Computed values

r2SCAN+rVV10 predicts that the (010) surface of Mg3Se2Te (Cc) (19.4 Å film) has an ionization energy of 6.33 eV.
rev-vdW-DF2 gives Bi2Te2O (C2/m) a cell volume per atom of 27.6 Å3/atom.
r2SCAN predicts that CoAuSn6 (R-3) has a cell volume per atom of 24.0 Å3/atom.
LDA predicts that neutral interstitial Sb (Sb_i) in CaCu6Sb4 (P3, No. 143) (periodic cell with 33 atoms) has an electronic density of states near the Fermi level (within about 0.4 eV) of 0.376 states/eV per atom.
r2SCAN gives Ti4CSb2P (P-3m1) a lattice parameter a of 3.412 Å and a c-axis lattice parameter of 13.03 Å.
rVV10 predicts that Si substituting for Mo in MoO3-II (P21/m) (1 in 8) has a cell spin magnetic moment of 2 Bohr magnetons and a largest on-site spin moment of 0.922 Bohr magnetons.
PBEsol predicts that CoPtNi3 (R3m, No. 160) has an enthalpy of formation of 0.05 eV per atom.
MS0 gives the (010) surface of CsMgInAs2 (C2/m) (8.8 Å film) an electron affinity χ of 2.83 eV.
r2SCAN gives Pb6STeSe4 (Cm, No. 8) a cell volume per atom of 29.8 Å3/atom.
HSEsol+SOC gives the (010) surface of La3GaSi (P21/m) (9.7 Å film) a calculated band gap of 0.00 eV.
MS1 gives a (001) slab of InGaTe3 (P2_1/c, No. 14) (11.0 Å slab) an electron affinity χ of 4.20 eV.
PBEsol gives a Sn atom occupying an In lattice site (Sn_In) in U2Ir2In (P4/mbm, No. 127) (1/6 substitution) a lattice parameter a of 7.596 Å, a c-axis lattice parameter of 3.463 Å, a mean distance between the dopant and its 14 nearest neighbours of 3.239 Å and a per-atom volume change ΔV/V0 of 0.077 %.
PET-OMAD-S+D3(BJ) (machine-learned potential) predicts that a Se atom occupying a S lattice site (Se_S) (2-fold site) in SbAsS3 (Pnma, No. 62) (1/24 substitution) has a substitution energy of 0.34 eV.
r2SCAN predicts that a neutral vacancy on the S sublattice (V_S) (3-fold site) in Bi2OS2 (Cmc2_1, No. 36) (periodic cell with 30 atoms) has an average outward breathing displacement of the defect's nearest neighbours of -0.226 Å and a largest displacement magnitude among host-lattice atoms of 0.344 Å.
r2SCAN predicts that a (010) slab of Pb5S2SeTe2 (C2/m, No. 12) (4.4 Å slab) has an ionization energy of 4.83 eV.
MS0 predicts that a (110) slab of Ba2SrMg (P4/mmm, No. 123) (9.2 Å slab) (remark: doubtful) has an electronic density of states near the Fermi level (within about 0.2 eV) of 1.347 states/eV per atom.
r2SCAN+D3(BJ)-ATM predicts that Sc3NbO (R-3m, No. 166) has an electronic density of states near the Fermi level (within about 0.4 eV) of 1.027 states/eV per atom.
PBEsol predicts that a (001) slab of La2Au (Pnma, No. 62) (4.7 Å slab) has an electronic density of states near the Fermi level (within about 0.2 eV) of 1.788 states/eV per atom.
PBEsol gives a neutral vacancy on the Sb sublattice (V_Sb) in Ti5GaSb2 (I4/mcm, No. 140) (periodic cell with 32 atoms) an electronic density of states near the Fermi level (within about 0.4 eV) of 0.987 states/eV per atom.
PBEsol predicts that a Se atom occupying a Te lattice site (Se_Te) (6-fold site) in K2Te3 (Pnma, No. 62) (1/24 substitution) has a substitution energy of 0.02 eV.
r2SCAN gives HfTiIr2Ni4Ge4 (I4mm, No. 107) an enthalpy of formation of -0.37 eV per atom.
WC predicts that Hf3Zr3CoAlIn (P-6) has an electronic density of states near the Fermi level (within about 0.4 eV) of 1.031 states/eV per atom.
HSE06 predicts that a N atom occupying an As lattice site (N_As) (next to 4 In) in In3Ga2As2Sb3 (R3m, No. 160) (1/8 substitution) has a calculated HOMO-LUMO energy gap ΔEHL of 0.000 eV.
HISS predicts that Rh16PbGe11Si4 (Cm, No. 8) has an electronic density of states near the Fermi level (within about 0.4 eV) of 0.308 states/eV per atom.
r2SCAN+D3(BJ) gives Rb2K2HgP2 (R-3m, No. 166) a calculated widest band gap in the vicinity of the Fermi level of 1.174 eV and a calculated HOMO-LUMO energy gap ΔEHL of 1.174 eV.
HSE06 predicts that TiPd2 (I4/mmm, No. 139) has an electronic density of states near the Fermi level (within about 0.4 eV) of 0.438 states/eV per atom.
PBEsol gives Al substituting for Ge (next to 2 Ge and 6 Sc) in ScGe2 (Cmcm) (1 in 36) an electronic density of states near the Fermi level (within about 0.4 eV) of 0.426 states/eV per atom.
PBEsol gives CaPt3Al2 (P6/mmm) a cell volume per atom of 17.4 Å3/atom.
r2SCAN predicts that Co2AgCu3 (P3m1, No. 156) has an enthalpy of formation of 0.15 eV per atom.
SG4 predicts that Sr2SnS3 (C2/c, No. 15) has a calculated lowest direct bandgap of 1.995 eV.
GW (G0W0@HSE06) predicts that Se substituting for S in KN2O2SF5 (P21/m) (1 in 4) has a calculated widest band gap in the vicinity of the Fermi level of 6.574 eV and a calculated HOMO-LUMO energy gap ΔEHL of 6.574 eV.
r2SCAN+D3(BJ) predicts that Sb2Ga2STe5 (Cm, No. 8) has a calculated band gap of 0.00 eV.